Task: estimate the r²SCAN result for the (112) surface of ZrMoAl6 (space group P4/mmm).
Answer: E_vac − EF 4.07 eV

Q: What does r²SCAN give for interstitial S in NbP (space group I41md)?
A: The E_bind (single S interstitial) is -3.97 eV, the volume occupied by a single inserted S atom is 19.4 Å^3 and the net cell magnetic moment change ΔM for one added S atom is 0.00 μB.

Task: estimate the r²SCAN result for Ca3CdO4 (space group Cmmm, #65).
Answer: atomic volume 13.5 Å³/atom

Q: What does HSE06 give for SrMg5P4 (space group P-3m1, #164)?
A: The ΔHf is -0.91 eV/atom.

Task: estimate the r²SCAN+rVV10 result for Ta3AsTe3 (20-21) (space group P63/m, #176).
Answer: surface energy σ 1.02 J m⁻²

Task: estimate the r²SCAN+rVV10 result for PdZn15Sn16Sb16P16 (space group P1, #1).
Answer: calculated density 5.36 g cm⁻³, formation energy ΔEcp relative to the most competing phases 49 meV per atom, atomization energy per atom 3.05 eV/atom and electronic DOS g(EF) 0.00 per eV per atom

Q: What does r²SCAN give for ScZr4N (20-1) (space group C2/c, #15)?
A: The E_vac − EF is 4.13 eV.

Task: estimate the r²SCAN+rVV10 result for ScTaN2 (10-11) (space group P63/mmc, #194).
Answer: surface energy σ 3.05 J m⁻²

Task: estimate the r²SCAN+rVV10 result for Mg2CdS3 (space group Cmc21).
Answer: calculated density 3.06 g cm⁻³, formation energy ΔEcp relative to the most competing phases 33 meV per atom and atomization energy per atom 3.73 eV/atom

Task: estimate the r²SCAN result for Mn15Ni16Bi (space group Fm-3m).
Answer: calculated density 8.01 g cm⁻³, formation energy ΔEcp relative to the most competing phases 56 meV per atom, atomization energy per atom 4.13 eV/atom and electronic DOS g(EF) 0.69 per eV per atom

Task: estimate the r²SCAN0 result for Ca8Pt7SnF48 (space group R-3).
Answer: net magnetic moment μ 0.00 Bohr magnetons per atom

Task: estimate the r²SCAN+rVV10 result for ZrTiAs (space group I4/mmm, #139).
Answer: G-modulus 80 GPa and elastic modulus (E) 203 GPa

Task: estimate the r²SCAN, against HSE06's band edges result for niobium on the copper site in Cu2HgGeSeS3 (space group Cm, #8).
Answer: ionization energy of the deepest defect level, measured from the nearer band edge 0.14 eV

Task: estimate the the study of adsorption in BEEF-vdW (on RPBE's structures) result for ZrPtSi (210) (space group Pnma, #62).
Answer: σ_BEEF-vdW(ΔE_ads(O)) 0.28 eV, σ(E_ads) of OOH from the BEEF-vdW ensemble 0.35 eV and BEEF-vdW ensemble spread of the difference between the O* and OOH* binding energies 0.26 eV

Task: estimate the r²SCAN+rVV10 result for LaGaOS2 (space group Pbcm, #57).
Answer: G-modulus 42 GPa and elastic modulus (E) 110 GPa

Q: What does r²SCAN+rVV10 give for Bi3GeS6 (space group Cmc21, #36)?
A: The net magnetic moment μ is 0.00 Bohr magnetons per atom.

Q: What does r²SCAN give for ZnPt3O6 (space group Cmmm)?
A: The G-modulus is 68 GPa and the elastic modulus (E) is 186 GPa.

Task: estimate the the RPA on formation and cohesion (on r²SCAN's orbitals) result for Cu3AsTe4 (space group I-42m, #121).
Answer: compound formation energy from RPA total energies -0.06 eV/atom and RPA atomization energy per atom 2.74 eV/atom

Q: What does the study of adsorption in HSE06+D4 (starting from r²SCAN's structures) give for the (010) surface plane of Y2O2(O2) (space group C2/m, #12) (slab: large)?
A: The energy of adsorption of OH from the D4-corrected HSE06 hybrid functional is 0.47 eV.

Task: estimate the r²SCAN result for PtBe16Sn8Ge7As32 (space group P2, #3).
Answer: net magnetic moment μ 0.00 Bohr magnetons per atom

Q: What does r²SCAN give for a dilute Hg impurity in Zr6Ga2C (space group P21/c, #14)?
A: The enthalpy of solution of Hg is -0.23 eV, the solution enthalpy ΔH_sol of Hg at the solid solubility limit is 0.63 eV and the ΔV per Hg atom is 5.6 Å^3.

Task: estimate the r²SCAN+U result for LiNiSnO4 (space group Imma, #74).
Answer: calculated density 5.36 g cm⁻³ and formation energy ΔEcp relative to the most competing phases 40 meV per atom

Task: estimate the r²SCAN+rVV10 result for BaPb2Cl6 (space group P-31m, #162).
Answer: calculated density 4.14 g cm⁻³, formation energy ΔEcp relative to the most competing phases 102 meV per atom and atomization energy per atom 3.70 eV/atom

Task: estimate the r²SCAN+U, at the ground state's structure result for Na3GdI3Cl3 (space group R3).
Answer: estimated energy of the trivalent cerium 5d state below the bottom of the conduction band 0.73 eV